DFT results

We ran r²SCAN on the (110) surface of FeNiB (space group Fmmm) (3.6 Å film) (remark: doubtful: it includes the strain energy of another functional's geometry) and found that its surface energy is 2.40 J/m^2.